DFT results

compound; space group; system; method; remark; result
YCuSTe; P21/c; (010) surface, 7.4 Å film; PBEsol; -; calculated minimum direct band gap 0.821 eV
AsP3; -; substitutional lead on the arsenic site (Pb_As) in a sheet, 1-in-12 replacement; TASK; doubtful; electron affinity (EA) 5.08 eV